First-principles data

Within DFT (PBE), w-boron nitride (P6$_3$mc, hexagonal) (+1.2% equibiaxial strain in (0001)) is found to have a lowest optical phonon frequency at Γ (imaginary shown as negative) of 470.8 1/cm.
Within DFT (PBE), Ni$_3$Y$_2$Si$_5$ (Ibam, orthorhombic) is found to have a largest on-site spin moment of 0.000 μB.
SrBaSb$_4$O$_{12}$ (P2/m, monoclinic) (uniaxial strain ∥ [100]: +1.5%) was studied in DFT (PBEsol), where its longest Sb–neighbour distance in the first coordination sphere equals 2.030 Å and its ⟨ε$_⊥$⟩ equals -0.534 %.
Within rigid-ion Morse (force field), BaSrZr2O6 (P4/mmm) (+2.4% biaxial strain in the (001) plane) is found to have an atomic volume of 15.2 Å3/atom.